DFT results

Q: What does r2SCAN+rVV10 give for BaLa4S6 in Cmcm?
A: The plasma frequency is 2.26 eV, the √⟨v_F²⟩ is 4.12 ×10⁵ m/s, the interconnect figure of merit ρλ is 42.3 ×10⁻¹⁶ Ω m², the minimum plasma frequency is 0.45 eV, the largest intraband plasma frequency is 2.93 eV and the ρ × λ (best axis) is 25.5 ×10⁻¹⁶ Ω m².